DFT results

Within r²SCAN on HSE06 geometries, N incorporated on the O sublattice in rutile SnO2 (P4_2/mnm, No. 136) (charge +1, spin 1, about Cs symmetry, nucleus: Sn with 6 O at 2.06 to 2.08 Å, 3.6 Å from the atom with the most spin) (remark: this charge is never the stable one) is found to have a net spin on the atom (in its Voronoi cell) of -0.002 electrons.

the reaction Mo(NH3)Br3* → Mo(HBr)(NH2)Br2* on Mo/N-terminated β-Mo2N(001) was studied in r²SCAN+rVV10//rev-vdW-DF2 (remark: the same calculation in rev-vdW-DF2 missed its lab check; may include the slab's own magnetism; the barrier may be far too high, as the path may not begin at the reactant's lowest pose; only an estimate, as no saddle converged), where its activation barrier from the adsorbed reactant equals 1.84 eV.

A substitutional Cu dopant in cubic C (Fd-3m, No. 227) (charge -2, spin 1/2, about Cs symmetry, nucleus: C with 4 C at 1.52 to 1.55 Å, 3.88 Å from the atom with the most spin) was studied in r²SCAN on HSE06 geometries (remark: in a test radical the isotropic part was over 25% off the all-electron value), where its isotropic ¹³C hyperfine coupling a equals 10.2 MHz and its axial ¹³C hyperfine coupling b (A∥ = a + 2b) equals 1.08 MHz.

The band of the bend of NH bonded to Al and Hf (the higher in wavenumber of 2 such; one mode per cell) at the reacting site after the step N-H* + HfCl4 → N-HfCl3* + HCl on saturated AlN(10-10) with one Al–NH2 bond per topmost Al and one N–H bond per topmost N (0.9 nm² cell) was studied in PBEsol (remark: the product may have lower forms), where its harmonic wavenumber equals 970 cm-1.

Within rev-vdW-DF2 on r²SCAN+rVV10 geometries, the reaction Si-N + H2O → Si-OH + H-N of one molecule with one Si-N bond in amorphous Si2N2O (at one 1.75 Å bond picked as typical, with the attacked Si bonded to 4 N, and the leaving N to 3 Si at angles of 109° and 121° to the bond) (remark: not checked against measurements; a learned potential made the glass) is found to have an energy of the molecule beside the bond before it reacts (relative to the free gas and the empty glass) of -0.23 eV.

An Au interstitial defect in beta-Si3N4 (P6_3/m, No. 176) (charge -2, spin 1/2, about Cs symmetry, nucleus: Si with 4 N at 1.74 to 1.79 Å, 2.92 Å from the atom with the most spin) was studied in r²SCAN on HSE06 geometries (remark: this charge is never the stable one), where its net spin on the atom (in its Voronoi cell) equals 0.005 electrons.

An O atom (bonded to 1 In and 2 Ga; 3.46 Å from the defect) at interstitial H (charge -1; as H on metal; nearest metals Zn at 1.6 Å, Ga at 1.8 Å, Ga at 2.7 Å, Ga at 3.4 Å and Ga at 3.4 Å) in amorphous multicomponent oxide with In, Ga and Zn cations in a mole ratio of 1:4:1 was studied in LAK on r²SCAN geometries (remark: such values missed their lab check; a learned potential made the glass; usually not the lowest form at this charge), where its quadrupole coupling C_Q of ¹⁷O equals 3.27 MHz.

Within harmonic transition-state theory on r²SCAN+rVV10//rev-vdW-DF2, the reaction Ru(EtCp)(dmpd)* + O* → Ru(EtCp)* + CH3C(CH2)CHC(CH2)(CH3)O* on Ru(10-15) (dmpd: 2,4-dimethylpentadienyl) (remark: the same calculation in rev-vdW-DF2 missed its lab check on barriers; the saddle is only one stage's, and another may be higher; a lower path, on which other bonds change too, may exist; the barrier may be far too high, as the path may not begin at the reactant's lowest pose; DFT didn't follow the whole path) is found to have a log10 of the forward rate constant in s⁻¹ (200 °C, per site at unit coverages) of -25.2, a log10 of the forward rate constant in s⁻¹ (300 °C, per site at unit coverages) of -18.6, a log10 of the forward rate constant in s⁻¹ (400 °C, per site at unit coverages) of -14.0 and a log10 of the backward rate constant in s⁻¹ (300 °C, per site at unit coverages) of -24.1.

Within one-shot HSE06 on r²SCAN+rVV10 orbitals and geometries, a polar o-phase (Pca21) Hf0.5Zr0.5O2 (001) film with 4 layers of metal ions and vacuum on both sides (polar axis c, Hf and Zr in alternate planes, with 2 × (O replaced by 2 F) on each face per 26 Å² cell, faces named by its polarization as cut) (remark: not checked against measurements; the film left that phase as it relaxed, and what it became depends on the search; the k-mesh can miss a band edge) is found to have an ionisation energy (polarization's positive face) of 8.60 eV, an ionisation energy (polarization's negative face) of 8.60 eV, an electron affinity (polarization's positive face) of 2.78 eV, an electron affinity (polarization's negative face) of 2.78 eV and a theoretical band gap (counting any surface states) of 5.82 eV.

A Ga atom (bonded to 4 O at 1.83 to 1.89 Å) in amorphous In-Ga-Zn oxide (In:Ga:Zn = 4:2:3) (defect-free, quenched sample 2) was studied in r²SCAN with semicore states (remark: such values missed their lab check; a learned potential made the glass), where its quadrupole coupling C_Q of ⁷¹Ga equals -16.9 MHz.

Within transition-state theory on HSE06-D3(BJ)//r²SCAN+rVV10, (tert-butyl)phosphine adsorbed on a-Al2O3 with a surface OH coverage of 7.2 per nm² (1.11 nm² cell, gas at 10 Pa) (remark: not checked against measurements; one patch of a glass that a learned potential made; the slab has a lower form) is found to have a log10 of the equilibrium fractional coverage by the intact molecule, ignoring reactions (250 °C) of -3.7.

Within r2SCAN, wurtzite ZnO with 4.17% Na and 4.17% Al on the cation sublattice (stress-free, one quasi-random Zn44Na2Al2O48 cell) (remark: the same calculation in r2SCAN+rVV10 missed its lab check) is found to have an optical permittivity perpendicular to c of 4.13 and an optical permittivity along c of 4.19.